Computed values

3-hexyne adsorbed on Mo(110), with half a layer of O in threefold hollows (2×1), coverage 0.89 per nm², intact by vdW-DF2 (remark: not checked against measurements; a bond of the surface opens) => E<sub>ad</sub> (negative values indicate attraction to the surface) -1.87 eV
a-In–Ga–Zn–O with cation ratio In:Ga:Zn = 1:3:2, O atom (bonded to 1 In and 2 Ga; 3.16 Å from the defect) at interstitial H (charge +1; as a hydroxyl; nearest metals Ga at 2.3 Å, Zn at 2.4 Å, Zn at 2.7 Å, Zn at 2.7 Å and Ga at 3.2 Å) by HSE06 on r²SCAN geometries (remark: such values missed their lab check; a learned potential made the glass) => ¹⁷O quadrupolar coupling constant C_Q 4.98 MHz
CHCHCCHO* dissociation to CHCHCCO* + H* at the (111) surface of iridium by r²SCAN+rVV10//rev-vdW-DF2 (remark: not checked against measurements) => energy change of the surface reaction, each species adsorbed on its own -0.01 eV
uncovered amorphous HfO<sub>2</sub> surface, reaction Hf* + MoF6(g) → [1 Mo in Hf's place, with 2 F adsorbed]* + HfF4(g) at a top Hf atom (originally bonded to 5 O), surface unit cell of 1.19 nm² by ωB97M-V//r²SCAN+rVV10 (remark: not checked against measurements; one patch of a glass that a learned potential made) => ΔE<sub>rxn</sub> of the conversion -3.76 eV
hydroxylated (0001) surface of α-Al<sub>2</sub>O<sub>3</sub> with a bridging OH density of 15.3 nm⁻², reaction O-H* + O-ZnEt* → (O)2Zn* + C2H6 (later ligand exchange; following O-H* + ZnEt2 → O-ZnEt* + C2H6; the grafted Zn is bonded to one O and two OH of the surface), surface cell area 1.37 nm² by transition-state theory on r²SCAN+rVV10 (remark: this method missed its lab check on barriers) => log k (base 10, s⁻¹), 100 °C -4.0, log k (base 10, s⁻¹), 200 °C -0.5, log k (base 10, s⁻¹), 300 °C 1.8, log k (base 10, s⁻¹), 400 °C 3.5
isolated neutral Ni–Os atom pair, Ni → Os (at rest), vs. E<sub>lab</sub>, classical scattering on the repulsive part of V(r), lowest state found by scalar-relativistic r²SCAN (remark: not checked against measurements) => elastic stopping cross section at 131 eV 191 eV Å², elastic stopping cross section at 393 eV 380 eV Å², elastic stopping cross section at 1309 eV 745 eV Å², elastic stopping cross section at 3926 eV 1270 eV Å²
a-SiO<sub>2</sub> (4.1 OH/nm²), tetrakis(tert-butoxo)hafnium adsorbed on a full inhibitor layer of (dimethylamino)trimethylsilane (bound by SiMe3(NMe2) + H* → SiC3H9* + C2H7N; 2.8 per nm²), less one molecule per cell,, 1.45 nm² surface unit cell by transition-state theory on HSE06-D3(BJ)//r²SCAN+rVV10 (remark: not checked against measurements; one patch of a glass that a learned potential made; the slab has a lower form; with estimated vibrations) => Arrhenius parameter E<sub>a</sub> of molecular desorption at 250 °C 0.89 eV, base-10 logarithm of the rate constant for desorption of the intact molecule in s⁻¹ at 150 °C 10.2, base-10 logarithm of the rate constant for desorption of the intact molecule in s⁻¹ at 250 °C 12.2
amorphous Ga-Zn mixed oxide with a molar Ga-to-Zn ratio of 2:1, Ga atom (bonded to 4 O at 1.80 to 1.87 Å) (the lower in coupling of 2 such), defect-free quenched configuration #1 by LAK on r²SCAN geometries (remark: such values missed their lab check; a learned potential made the glass) => C_Q(⁷¹Ga) -13.3 MHz
Cl_Si defect 2.8 Å beneath the Si/Ti-terminated (131) surface of C54 TiSi<sub>2</sub>, axes chosen so that a < b < c by rev-vdW-DF2 => Cl height above the topmost atoms of the clean surface -2.80 angstrom, Cl displacement from the ideal lattice site 0.03 angstrom, minimum Cl–Ti interatomic distance 2.49 angstrom, minimum Cl–Si interatomic distance 2.75 angstrom, Bader net atomic charge Q(Cl) -0.81 e, largest shift in a host atom's position 0.39 angstrom
tetragonal WSi<sub>2</sub> (space group No. 139), vacancy-mediated migration of Ni, replacing silicon, paired with a vacancy on the Si sublattice, rich limits from elemental solids or vacancy formation energy falling to zero, secondary compounds ignored by optB86b-vdW on r²SCAN geometries (remark: the same calculation in r2SCAN missed its lab check; may not be converged with the cell's size; a lower, disordered structure isn't counted; diffusion in real samples may be far faster) => activation energy of diffusion with equilibrium vacancies, W-rich 2.38 eV, activation energy of diffusion with equilibrium vacancies, Si-rich 2.84 eV
La in place of Hf paired with a vacancy of O at the 180° domain wall on (110) in polar orthorhombic (Pca21) HfO2, with the tetragonal pattern reversed and the polar layers in register, charge +1, defect at (0, 0, 0) and (0.25, -0.25, 0.25) of the non-polar parent's cell, 3-fold O site, one defect per 73 Å² of wall, wall moving with oxygen crossing the cation plane by PBEsol on r²SCAN+rVV10 geometries (remark: not checked against measurements; depends on the cell's width) => total barrier to moving the same area of domain wall with no defect present 0.276 eV
Cu_4 cluster adsorbed on Pt(111), lowest-energy 3D or upright configuration by r²SCAN+rVV10 (remark: the program warned about an electronic state) => shortest Cu-Cu distance in the cluster 2.36 angstrom, nearest-neighbour distance to surface Pt 2.53 angstrom, net atomic charge summed over the cluster, Bader method 0.84 e, Hirshfeld net spin population N↑ − N↓ of the cluster 0.0 Bohr magnetons, binding energy of the cluster to the surface, relative to the free cluster in the same frozen geometry (positive if bound) 8.84 eV
dissociative ionization of gas-phase SeH(CF<sub>3</sub>) by electron impact to give Se(CF<sub>3</sub>)⁺ + H + 2e⁻ by PBE0-D3(BJ)//ωB97X-D3(BJ) (remark: not checked against measurements) => thermochemical onset at 0 K 13.10 eV
gaseous HfCp(NMe2)2⁻, singlet, anion of: (cyclopentadienyl)bis(dimethylamido)hafnium by B2GP-PLYP-D3(BJ)//ωB97X-D3(BJ) (remark: more diffuse functions might bind the anion more; the ion is at best metastable) => triplet energy relative to the singlet (without ZPE) 0.54 eV
Ge(111) with a monolayer of H (one on each outermost Ge atom), etch step (*Ge)3GeH + H2O(g) + H2O(g) → (*Ge)3Ge(OH) + H2(g) + H2O(g) (H2O replacing H, with a second H2O as the proton's relay), 1.25 nm² supercell by r²SCAN+rVV10 (remark: this method missed its lab check on barriers) => activation energy from the adsorbed state 1.55 eV, transition-state energy relative to the separated reactants 1.02 eV, ΔE‡_rev (adsorbed products → TS) 1.43 eV, overall activation energy (maximum energy rise from any state to any later state, desorption included) 1.55 eV
θ-TaN(0001) with a full layer of NH in the next N sites and adsorbed NH<sub>2</sub>, adsorbed without dissociation, 1.12/nm² by r²SCAN+rVV10 (remark: the program warned about an electronic state; an idealized termination; at best metastable, as a reacted form is lower in r2SCAN+rVV10; a bond of the surface opens) => substrate deformation energy E<sub>def</sub>,sub 1.51 eV, E<sub>def</sub>(adsorbate) 0.01 eV, interaction energy of the deformed adsorbate and surface -2.55 eV, nonlocal dispersion component of E<sub>ads</sub> -0.17 eV, ΔZPE_ads 0.23 eV, highest harmonic vibrational frequency of the adsorbate 3438 cm^-1
isolated neutral Se–Pd atom pair, lowest electronic state found, unrestricted calculation by scalar-relativistic r²SCAN => net number of unpaired electrons at 1.5 Å 2, net number of unpaired electrons at 1.6 Å 2, net number of unpaired electrons at 1.8 Å 2, net number of unpaired electrons at 2 Å 2
monoclinic InGaZnO<sub>4</sub> (space group No. 10), (V<sub>In</sub>–Si<sub>Ga</sub>) defect complex, Ga and Zn ordered in rows, charge -1, spin 1/2, on the In site with 6 O at a mean 2.19 Å, about C1 symmetry, nucleus: In with 6 O at 2.13 to 2.23 Å, 5.1 Å from the atom with the most spin by PBEsol on HSE06 geometries => local spin population from Voronoi analysis 0.000 electrons
free-standing TiO<sub>2</sub>(101) thin film (rutile, P42/mnm, 6 cation layers), 2 × (NH in place of O) per 50 Å² on each face, 2×1 supercell by r²SCAN+rVV10 (remark: not checked against measurements) => ⟨M–NH⟩ bond length for surface NH shared by 2 metal centers 1.91 angstrom, mean Bader charge of surface μ_2-NH -0.92 e, average bond length d<sub>avg</sub> of surface O coordinated to 2 metal atoms 1.83 angstrom, mean Bader charge of 2-coordinate oxygen at the surface -1.07 e, average bond length d<sub>avg</sub> of surface O coordinated to 3 metal atoms 1.96 angstrom, mean Bader charge of 3-coordinate oxygen at the surface -1.19 e
wurtzite GaN (space group No. 186), point defect Cr<sub>Ga</sub>, charge +1, spin 1, about C3v symmetry, nucleus: Cr with 4 N at 1.87 to 1.88 Å, part of the defect and with the most spin by DD-PBE0 on HSE06 geometries => local spin population from Voronoi analysis 1.971 electrons
HfSiO<sub>4</sub> on (001)-oriented Si, model's 3 O atoms bonded to two Si and one Hf in the amorphous HfSiO4 in a stack by PBEsol on HSE06 geometries (remark: atoms' shifts narrowly missed their lab check; one small model of the interface) => average O 1s binding-energy shift in the initial-state approximation, referenced to the mean of the oxygen atoms inside the amorphous HfSiO<sub>4</sub> 1.14 eV, lower end of the range of initial-state O 1s binding energy shifts from the average line inside the amorphous HfSiO<sub>4</sub> 0.83 eV, highest initial-state contribution to the oxygen 1s binding-energy shift relative to the mean line inside the a-HfSiO<sub>4</sub> 1.30 eV
vapor-phase oxidative addition (OA) step PtCl₂(CO) + CH₃OH → PtH(CH₃O)Cl₂(CO) by ωB97M-V//ωB97X-D3(BJ) => Eckart κ(T) for the highest transition state at T = 100 °C 1.4, Eckart κ(T) for the highest transition state at T = 200 °C 1.2, Eckart κ(T) for the highest transition state at T = 300 °C 1.2, Eckart κ(T) for the highest transition state at T = 400 °C 1.1
CH<sub>3</sub>CH<sub>2</sub>OH/Ni(111) by detailed balance with unit sticking on r²SCAN+rVV10//rev-vdW-DF2 (remark: the same calculation in rev-vdW-DF2 missed its lab check on binding energies) => log10 of the rate constant for desorption in s⁻¹ at 200 °C 8.0, log10 of the rate constant for desorption in s⁻¹ at 300 °C 9.4, log10 of the rate constant for desorption in s⁻¹ at 400 °C 10.3
Ag-for-Ti substitution in amorphous Ti<sub>47</sub>N<sub>33</sub>O<sub>20</sub>, site-averaged by RPBE on r²SCAN geometries (remark: not checked against measurements; a learned potential made the glass; some hops don't start from their lowest state; some hops differ from the host atom's; sites were chosen for an easy hop of the host's atom) => defect-pair binding energy with a neighbouring V_Ti (positive: attractive, negative: repulsive) 0.21 eV